DFT results

Ru(0001)-(2×2) with 0.25 ML of O in hcp sites, Cl atom (in Cl4W; bonded to W, and to Ru of the surface) of reacted WCl6 (split into Cl4W (on O and Ru) and 2 × Cl (on Ru)), coverage 0.99 per nm² / r2SCAN ΔSCF on r2SCAN+rVV10 geometries (remark: its lab check passed, but had no case like this; other products may be lower) / binding energy of the Cl 2p3/2 photoemission line (zero at the Fermi level, calibrated using one measured line): 199.06 eV
bare InP(110) surface, Cl atom (in Cl3Si; bonded to Si; Cl-Si 2.03 Å; one of 4 alike) of the adsorbed product of the step Si2Cl6 → SiCl3* + SiCl3* (SiCl3 = trichlorosilyl), coverage 0.68 per nm² / HSE06 ΔSCF on r2SCAN+rVV10 geometries (remark: its lab check passed, but had no case like this; the product may have lower forms) / EB(Cl 2p3/2) (adsorbate-free surface E_vac = 0, calibrated to one experimental line): 205.06 eV
bare (001) surface of monoclinic HfO2, Cl atom (bonded to Zr, and to Hf of the surface; one of 2 alike) of intact adsorbed ZrCl4, coverage 0.95 per nm² / HSE06 ΔSCF on r2SCAN+rVV10 geometries (remark: its lab check passed, but had no case like this; the surface is metastable, as it has a lower form; partly dissociated, with a bond stretched by over 18%; a bond of the surface opens) / EB(Cl 2p3/2) (adsorbate-free surface E_vac = 0, calibrated to one experimental line): 204.16 eV
(111) surface of TiN with a full NH overlayer where the next nitrogen layer would lie, Cl atom (bonded to Al; accepting 2 H bonds from N) of intact adsorbed AlMe2Cl, coverage 1.08 per nm² / PBEsol ΔSCF on r2SCAN+rVV10 geometries (remark: its lab check passed, but had no case like this; an idealized termination; a bond of the surface opens; the hole is probably overscreened in this small cell) / binding energy of the Cl 2p3/2 photoemission line (zero at the Fermi level, calibrated using one measured line): 198.82 eV
adsorbate-free Au (111) facet, Cl atom (bonded to 3 Au of the surface) of the adsorbed product of the step TiCl4 → TiCl3* + Cl*, coverage 0.86 per nm² / PBEsol ΔSCF on r2SCAN+rVV10 geometries (remark: its lab check passed, but had no case like this; the real surface's full reconstruction is left out; the product may have lower forms) / binding energy of the Cl 2p3/2 photoemission line (zero at the Fermi level, calibrated using one measured line): 197.54 eV
bare CoSi2(111), ending in a Si-Co-Si trilayer, Cl atom (in Cl3Nb; bonded to Nb, and to Si of the surface; one of 2 alike) of reacted NbCl5 (split into Cl3Nb (on Co and Si) and 2 × Cl (on Si)), coverage 0.91 per nm² / PBEsol ΔSCF on r2SCAN+rVV10 geometries (remark: its lab check passed, but had no case like this; other products may be lower) / binding energy of the Cl 2p3/2 photoemission line (zero at the Fermi level, calibrated using one measured line): 198.57 eV
surface-hydroxylated anatase TiO2(001) (4.7 OH_t/nm²), Cl atom (bonded to Si; accepting an H bond from O) of intact adsorbed SiH2Cl2, coverage 0.78 per nm² / r2SCAN ΔSCF on r2SCAN+rVV10 geometries (remark: its lab check passed, but had no case like this; the real surface's full reconstruction is left out; partly dissociated, with a bond stretched by over 18%) / EB(Cl 2p3/2) (adsorbate-free surface E_vac = 0, calibrated to one experimental line): 205.35 eV
bare amorphous Al2O3, Cl atom (bonded to Al of the surface) of reacted SiMe3Cl (split into C3H9Si (on O) and Cl (on Al)), coverage 0.90 per nm² / r2SCAN ΔSCF on r2SCAN+rVV10 geometries (remark: its lab check passed, but had no case like this; one small patch, and a learned potential made the glass; other products may be lower) / EB(Cl 2p3/2) (adsorbate-free surface E_vac = 0, calibrated to one experimental line): 204.41 eV
adsorbate-free Rh (111) facet, Cl atom (in Cl3MoO; bonded to Mo, and to Rh of the surface; one of 2 alike) of the adsorbed product of the step MoOCl4 → MoOCl3* + Cl*, coverage 1.01 per nm² / r2SCAN ΔSCF on r2SCAN+rVV10 geometries (remark: its lab check passed, but had no case like this; the product may have lower forms) / binding energy of the Cl 2p3/2 photoemission line (zero at the Fermi level, calibrated using one measured line): 198.44 eV
bare AlN(10-10) surface, Cl atom (in Cl3Si; bonded to Si; Cl-Si 2.07 Å; one of 2 alike) of the adsorbed product of the step Si2Cl6 → SiCl3* + SiCl3* (SiCl3 = trichlorosilyl), coverage 1.08 per nm² / PBEsol ΔSCF on r2SCAN+rVV10 geometries (remark: its lab check passed, but had no case like this; the product may have lower forms) / EB(Cl 2p3/2) (adsorbate-free surface E_vac = 0, calibrated to one experimental line): 204.27 eV
OH-terminated bixbyite Y2O3(111) with a bridging OH density of 3.1 nm⁻², Cl atom (in ClMoO2; bonded to Mo, and to Y of the surface) of reacted MoO2Cl2 (split into ClMoO2 (on O and Y) and Cl (on Y)), coverage 0.52 per nm² / PBEsol ΔSCF on r2SCAN+rVV10 geometries (remark: its lab check passed, but had no case like this; other products may be lower) / EB(Cl 2p3/2) (adsorbate-free surface E_vac = 0, calibrated to one experimental line): 202.65 eV
Ge(100)-(2×1) with the dangling bond of every dimer atom saturated by one H, Cl atom (in Cl3Si; bonded to Si; one of 3 alike) of the adsorbed product of the step Ge-H* + SiCl4 → Ge-SiCl3* + HCl, coverage 0.78 per nm² / HSE06 ΔSCF on r2SCAN+rVV10 geometries (remark: its lab check passed, but had no case like this; the product may have lower forms) / EB(Cl 2p3/2) (adsorbate-free surface E_vac = 0, calibrated to one experimental line): 204.31 eV
Si(100)-(2×1) with the dangling bond of every dimer atom saturated by one Cl, surface Cl atom (bonded to Si, and to Al of the adsorbate; 0.2 Å below the adsorbate-free surface's top heavy atom) beside reacted AlHMe2 (split into CH4AlCl (with Cl from the slab, on Cl) and CH3 (on Si)), coverage 0.85 per nm² / PBEsol ΔSCF on r2SCAN+rVV10 geometries (remark: its lab check passed, but had no case like this; other products may be lower) / EB(Cl 2p3/2) (adsorbate-free surface E_vac = 0, calibrated to one experimental line): 205.04 eV
adsorbate-free Ti (0001) facet, Cl atom (bonded to 3 Ti of the surface) of the adsorbed product of the step WCl5 → WCl4* + Cl*, coverage 0.84 per nm² / PBEsol ΔSCF on r2SCAN+rVV10 geometries (remark: its lab check passed, but had no case like this; the product may have lower forms) / binding energy of the Cl 2p3/2 photoemission line (zero at the Fermi level, calibrated using one measured line): 199.67 eV
clean wz-ZnO(10-10) surface, Cl atom (in Cl2Si; bonded to Si; one of 2 alike) of the adsorbed product of the step SiCl3* → SiCl2* + Cl* (earlier: Si2Cl6 dissociates at its bond to SiCl3; SiCl3 = trichlorosilyl), coverage 0.75 per nm² / HSE06 ΔSCF on r2SCAN+rVV10 geometries (remark: its lab check passed, but had no case like this; the product may have lower forms) / EB(Cl 2p3/2) (adsorbate-free surface E_vac = 0, calibrated to one experimental line): 205.58 eV
bare (-111) surface of monoclinic ZrO2, Cl atom (bonded to Si; Cl-Si 2.21 Å) of intact adsorbed Si2Cl6, coverage 0.75 per nm² / HSE06 ΔSCF on r2SCAN+rVV10 geometries (remark: its lab check passed, but had no case like this; at best metastable, as a reacted form is lower) / EB(Cl 2p3/2) (adsorbate-free surface E_vac = 0, calibrated to one experimental line): 203.25 eV
hydroxylated hexagonal La2O3(0001), with 10.0 OH per nm², Cl atom (in Cl2HSi; bonded to Si; accepting an H bond from O; one of 2 alike) of reacted SiHCl3 (split into Cl2HSi (on O) and Cl (on La)), coverage 0.83 per nm² / PBEsol ΔSCF on r2SCAN+rVV10 geometries (remark: its lab check passed, but had no case like this; one of several forms of this termination; the surface is metastable, as it has a lower form; other products may be lower; a little less sure, as it converged slowly) / EB(Cl 2p3/2) (adsorbate-free surface E_vac = 0, calibrated to one experimental line): 203.98 eV
adsorbate-free Al (111) facet, Cl atom (bonded to Al of the surface; one of 2 alike) of reacted Cl2 (split into 2 × Cl (on Al)), coverage 0.91 per nm² / PBEsol ΔSCF on r2SCAN+rVV10 geometries (remark: its lab check passed, but had no case like this; other products may be lower) / binding energy of the Cl 2p3/2 photoemission line (zero at the Fermi level, calibrated using one measured line): 198.14 eV
bare Pt(111), Cl atom (in ClF; bonded to F, and to Pt of the surface) of reacted ClF3 (split into ClF (on Pt) and 2 × F (on Pt)), coverage 0.94 per nm² / PBEsol ΔSCF on r2SCAN+rVV10 geometries (remark: its lab check passed, but had no case like this; other products may be lower) / binding energy of the Cl 2p3/2 photoemission line (zero at the Fermi level, calibrated using one measured line): 199.48 eV
adsorbate-free Mo (110) facet, Cl atom (bonded to Si) of intact adsorbed SiMeCl3, coverage 0.89 per nm² / r2SCAN ΔSCF on r2SCAN+rVV10 geometries (remark: its lab check passed, but had no case like this; at best metastable, as a reacted form is lower; the hole is probably overscreened in this small cell; a charge-transfer final state, so the main line may lie higher) / binding energy of the Cl 2p3/2 photoemission line (zero at the Fermi level, calibrated using one measured line): 200.92 eV
amorphous InGaZnO4 with an amorphous Al2O3 overlayer, added Cl atom (bonded to 1 Ga at 2.41 Å and 1 Zn at 2.46 Å with an angle of 142°; 0.6 Å into the amorphous InGaZnO4 from the interface) at an O vacancy with added 2 Cl (charge 0; 0.9 Å into the amorphous InGaZnO4 from the interface) in a stack / PBEsol ΔSCF on HSE06 geometries (remark: atoms' shifts narrowly missed their lab check; one small model of the interface; includes a wider rearrangement of the stack) / Cl 2p3/2 peak position (binding energy, amorphous InGaZnO4 VBM at zero, calibrated to one experimental peak): 197.15 eV
nitrided SiO2 on Si(001), added Cl atom (bonded to 1 Si at 2.06 Å; 0.5 Å into the amorphous SiO2 from the interface) at a Si dangling bond (backed by three Si) with added Cl (charge 0; 0.4 Å into the Si from the interface) in a stack / r2SCAN ΔSCF on HSE06 geometries (remark: atoms' shifts narrowly missed their lab check; one small model of the interface) / Cl 2p3/2 BE (vs. Si VBM, calibrated to one measured peak): 198.64 eV
adsorbate-free Cu (111) facet, Cl atom (in Cl3Mo; bonded to Mo, and to Cu of the surface; one of 2 alike) of the adsorbed product of the step MoCl4* → MoCl3* + Cl* (earlier: MoCl5 dissociates at its bond to Cl), coverage 1.14 per nm² / RPBE ΔSCF on r2SCAN+rVV10 geometries (remark: its lab check passed, but had no case like this; the product may have lower forms) / binding energy of the Cl 2p3/2 photoemission line (zero at the Fermi level, calibrated using one measured line): 198.49 eV
bare diamond(100), with symmetric dimers (2×1), Cl atom (bonded to Hf; Cl-Hf 2.35 Å) of intact adsorbed HfCl4, coverage 0.99 per nm² / PBEsol ΔSCF on r2SCAN+rVV10 geometries (remark: its lab check passed, but had no case like this; a lower magnetic state wasn't used) / EB(Cl 2p3/2) (adsorbate-free surface E_vac = 0, calibrated to one experimental line): 204.22 eV
adsorbate-free Co (0001) facet, Cl atom (bonded to 3 Co of the surface) of the adsorbed product of the step MoO2Cl2 → MoO2Cl* + Cl*, coverage 1.19 per nm² / PBEsol ΔSCF on r2SCAN+rVV10 geometries (remark: its lab check passed, but had no case like this; the product may have lower forms) / binding energy of the Cl 2p3/2 photoemission line (zero at the Fermi level, calibrated using one measured line): 198.70 eV
bare θ-TaN(0001), ending in Ta, Cl atom (bonded to 3 Ta of the surface; one of 3 alike) of reacted MoCl5 (split into Cl2Mo (on Ta) and 3 × Cl (on Ta)), coverage 1.12 per nm² / r2SCAN ΔSCF on r2SCAN+rVV10 geometries (remark: its lab check passed, but had no case like this; the surface is metastable, as it has a lower form; other products may be lower) / binding energy of the Cl 2p3/2 photoemission line (zero at the Fermi level, calibrated using one measured line): 200.10 eV
α-cristobalite SiO2(101) with 2.4 OSiMe3 and 2.4 OH per nm², Cl atom (bonded to Al; one of 2 alike) of intact adsorbed AlMeCl2, coverage 0.61 per nm² / r2SCAN ΔSCF on r2SCAN+rVV10 geometries (remark: its lab check passed, but had no case like this; one of several forms of this termination) / EB(Cl 2p3/2) (adsorbate-free surface E_vac = 0, calibrated to one experimental line): 203.64 eV
Ir(111) with one fcc-bound O atom per four top-layer Ir atoms (2×2 periodicity), Cl atom (bonded to Mo, and to Ir of the surface; Cl-Mo 2.54 Å, Cl-surface Ir 2.41 Å) of intact adsorbed MoOCl4, coverage 0.98 per nm² / PBEsol ΔSCF on r2SCAN+rVV10 geometries (remark: its lab check passed, but had no case like this; at best metastable, as a reacted form is lower) / binding energy of the Cl 2p3/2 photoemission line (zero at the Fermi level, calibrated using one measured line): 198.27 eV
bare MgO(100), Cl atom (in Cl3Ti; bonded to Ti, and to Mg of the surface) of the adsorbed product of the step TiCl4 → TiCl3* + Cl*, coverage 0.71 per nm² / HSE06 ΔSCF on r2SCAN+rVV10 geometries (remark: its lab check passed, but had no case like this; the product may have lower forms) / EB(Cl 2p3/2) (adsorbate-free surface E_vac = 0, calibrated to one experimental line): 202.51 eV
hydroxylated rutile SnO2(110) (OH_t 4.7 nm⁻², OH_br 4.7 nm⁻²), Cl atom (in Cl3Ti; bonded to Ti; accepting 2 H bonds from O) of the adsorbed product of the step O-H* + TiCl4 → O-TiCl3* + HCl, coverage 0.78 per nm² / r2SCAN ΔSCF on r2SCAN+rVV10 geometries (remark: its lab check passed, but had no case like this; the product may have lower forms) / EB(Cl 2p3/2) (adsorbate-free surface E_vac = 0, calibrated to one experimental line): 203.75 eV
orthorhombic Hf0.5Zr0.5O2 between TiN(111) electrodes with 5.6 more O per nm², added Cl atom (bonded to 3 Ti at 2.35 to 2.63 Å and 2 Hf at 2.42 to 2.56 Å; 1.5 Å into the orthorhombic Hf0.5Zr0.5O2 from the electrode's outer plane that the polarization points towards) at Cl on O's site (1.5 Å into the orthorhombic Hf0.5Zr0.5O2 from the electrode's outer plane that the polarization points towards) in a stack / PBEsol ΔSCF on r2SCAN geometries (remark: atoms' shifts narrowly missed their lab check; one small model of the interface; the oxide has a head-to-head domain wall; the oxide's binding energies are probably too high) / Cl 2p3/2 CEBE (zero at EF, scale calibrated to one measured line): 201.71 eV
adsorbate-free Ta (110) facet, Cl atom (bonded to Hf, and to Ta of the surface; one of 2 alike) of intact adsorbed HfCl4, coverage 0.81 per nm² / RPBE ΔSCF on r2SCAN+rVV10 geometries (remark: its lab check passed, but had no case like this; partly dissociated, with a bond stretched by over 18%) / binding energy of the Cl 2p3/2 photoemission line (zero at the Fermi level, calibrated using one measured line): 199.35 eV